Calculated properties

According to r²SCAN+rVV10, Fm-3m Cu(111) on Pnma Ca2GeO4(100) (remark: this method failed a lab check: work of separation) has a work of separation (WoS) of 0.708 J/m².

At the r²SCAN level, Be2ZnS3 (Fdd2) shows a volumetric mass density of 3.11 g/cm3, an energy above the convex hull of competing phases of 19 meV/atom and a cohesive energy per atom of 4.11 eV per atom.

According to r²SCAN+rVV10 with HSE06 band edges, rhombohedral CuAlO2(11-20) on top of hexagonal WS2(0001) has a barrier height for holes going from CuAlO2 to WS2 of -0.124 eV and a barrier height for electrons going from WS2 to CuAlO2 of 1.87 eV.

According to r²SCAN+rVV10, the cubic LaPd3(111)/hexagonal InGaO3(0001) interface (remark: this method failed a lab check: work of separation) has a work of separation (WoS) of 2.38 J/m².